Calculated properties

## intermetallic Y11Cu4Al9 [Cmmm]
DFT (r2SCAN) results
average volume per atom: 22.0 A^3/atom

## intermetallic Y2AgAu [P4/mmm]
DFT (r2SCAN) results
average volume per atom: 23.4 A^3/atom